Calculated properties

We ran GGA-PBEsol on the band of the Ru-C stretch of CH bonded to two C and Ru (2 modes per cell) at the reacting site before the step O-Ru(EtCp)* + N2H4 → O-Ru(NHNH2)* + EtCpH (earlier: Ru(EtCp)(dmpd) binds at O-H and loses dmpd as Hdmpd; dmpd = 2,4-dimethylpentadienyl) on hydroxylated (101) face of α-cristobalite SiO2 with 4.9 OH nm⁻² present as single silanols (cell area 1.6 nm²) (remark: not checked against measurements; another conformer than in r2SCAN+rVV10; less sure, as it couples to atoms that were held; rough, from few k-points) and found that its in-plane IR intensity per cell (x + y) is 4.3 km/mol.